Simulation summary

2H-aluminum nitride, Ga_Al-Ge_Al complex, charge -1; DFT-r2SCAN (remark: such values missed their lab check, which had only other elements); initial-state Al 2p binding-energy shift from the perfect crystal (one atom 2.7 Å from the defect's centre, the lower in value of 2 sorts there) -0.69 eV; initial-state Al 2p binding-energy shift from the perfect crystal (one atom 2.7 Å from the defect's centre, the higher in value of 2 sorts there) -0.31 eV; initial-state Al 2p binding-energy shift from the perfect crystal (one atom 3.4 Å from the defect's centre) -0.29 eV; initial-state Al 2p binding-energy shift from the perfect crystal (one atom 3.5 Å from the defect's centre, the lower in value of 2 sorts there) -0.66 eV; initial-state Al 2p binding-energy shift from the perfect crystal (one atom 3.5 Å from the defect's centre, the higher in value of 2 sorts there) -0.36 eV; initial-state Al 2p binding-energy shift from the perfect crystal (one atom 4.1 Å from the defect's centre, the lower in value of 2 sorts there) -0.64 eV